Calculated properties

ε-NiIn (P6/mmm, #191); r²SCAN; modulus of rigidity (G) 59 GPa; E 151 GPa
MnFe2Co (I4/mmm, #139); r²SCAN; modulus of rigidity (G) 85 GPa; E 216 GPa
CuTi4Se8 (F-43m); r2SCAN+rVV10; modulus of rigidity (G) 28 GPa; E 74 GPa
Sc2ZrC2 (P-3m1); r²SCAN; modulus of rigidity (G) 67.3 GPa; E 167 GPa
Ni4As3Se5 (R3); r2SCAN+rVV10; modulus of rigidity (G) 56 GPa; E 141 GPa
ErRh2B2C (I4/mmm, #139); r²SCAN; modulus of rigidity (G) 52 GPa; E 145 GPa
EuSnI4 (P2/m, #10); r²SCAN; modulus of rigidity (G) 5 GPa; E 12 GPa
chalcopyrite-type ZnSnSb2; r²SCAN; modulus of rigidity (G) 27 GPa; E 68 GPa
Ge4SiS6 (Cc, #9); r2SCAN+rVV10; modulus of rigidity (G) 8 GPa; E 20 GPa
ScInTe3 (C2/m, #12); r²SCAN; modulus of rigidity (G) 17 GPa; E 45 GPa
Ba5AlI4 (I4/m, #87); r²SCAN; modulus of rigidity (G) 9 GPa; E 24 GPa
V3AsN (Cmcm, #63); r²SCAN; modulus of rigidity (G) 81 GPa; E 207 GPa
CdBeGe2N4 (I-4, #82); r²SCAN; modulus of rigidity (G) 99 GPa; E 251 GPa
Fe13Sn2 (P-1, #2); r²SCAN; modulus of rigidity (G) 69 GPa; E 179 GPa
Ni2AlO2(BO3) (Pbam, #55); r2SCAN+U; modulus of rigidity (G) 98 GPa; E 253 GPa
DyGa (Cmcm, #63); r²SCAN; modulus of rigidity (G) 48 GPa; E 118 GPa